Calculated properties

1. HfZrS (P3m1): r2SCAN plasma frequency 3.20 eV, rms Fermi velocity 5.39 ×10⁵ m/s, resistivity times mean free path 27.9 ×10⁻¹⁶ Ω m², lowest plasma frequency 2.72 eV, highest plasma frequency 3.99 eV, resistivity times mean free path along best axis 20.3 ×10⁻¹⁶ Ω m²